Calculated properties

Pd in Fm-3m, (111) surface, 13.4 Å film by DFT (PBEsol) => mean distance to the nearest neighbour 2.737 Å, distance between the film's outermost nuclei 11.20 Å, shortest distance between two atoms 2.735 Å
Au5CuSn6 in P-3m1, (10-10) face, 11.4 Å thick film by DFT (PBE) => mean distance to the nearest neighbour 2.769 Å, distance between the film's outermost nuclei 9.781 Å, shortest distance between two atoms 2.613 Å
TiTaCN in R3m, (11-20) surface, 4.6 Å film by DFT (PBEsol) => mean distance to the nearest neighbour 2.085 Å, distance between the film's outermost nuclei 3.179 Å, shortest distance between two atoms 2.021 Å
B2InN4Y in Cm, (010) face, 4.3 Å thick film by DFT (PBE) => mean distance to the nearest neighbour 1.623 Å, distance between the film's outermost nuclei 3.625 Å, shortest distance between two atoms 1.302 Å
CuPt-ordered AsGa2P in R3m, (11-20) face, 8.0 Å thick film by DFT (PBE) => mean distance to the nearest neighbour 2.388 Å, distance between the film's outermost nuclei 6.664 Å, shortest distance between two atoms 2.350 Å
LiMoC2 in R-3m, (11-20) surface, 6.1 Å film by r2SCAN meta-GGA => mean distance to the nearest neighbour 1.974 Å, distance between the film's outermost nuclei 4.808 Å, shortest distance between two atoms 1.874 Å
MgZnO2 in P3m1, (11-20) surface, 8.2 Å film by DFT (PBEsol) => mean distance to the nearest neighbour 1.925 Å, distance between the film's outermost nuclei 6.578 Å, shortest distance between two atoms 1.868 Å
HfO4Ti in C2, (100) face, 7.3 Å thick film by DFT (PBEsol) => mean distance to the nearest neighbour 1.874 Å, distance between the film's outermost nuclei 6.666 Å, shortest distance between two atoms 1.791 Å
CrNi3 in P-6m2, (11-20) face, 4.9 Å thick film by DFT (PBEsol) (remark: doubtful) => mean distance to the nearest neighbour 2.378 Å, distance between the film's outermost nuclei 3.658 Å, shortest distance between two atoms 2.364 Å
CaSi, (001)-cut slab, thickness ~8 Å, La replacing the outermost Ca atoms by DFT (PBE) => mean distance to the nearest neighbour 2.757 Å, height between the outermost atoms 6.198 Å, distance from a replaced site to the nearest atom of the rest of the film 3.086 Å
Heusler AlMnNi2, (110) face, 6.1 Å thick film by DFT (PBEsol) => mean distance to the nearest neighbour 2.426 Å, distance between the film's outermost nuclei 4.135 Å, shortest distance between two atoms 2.371 Å
Hf4Se10Zr in C2/m, isolated sheet, 2-layer by r2SCAN+D3(BJ) => mean distance to the nearest neighbour 2.665 Å, height between the outermost atoms 9.340 Å, mean spacing of the layers 6.220 Å